Simulation summary

| Formula | Space group | Functional | Calculated band gap [eV] |
|---|---|---|---|
| rhombohedral Bi3SbSe3Te3 | R3m, rhombohedral | PBE+D3(BJ) | 0.17 |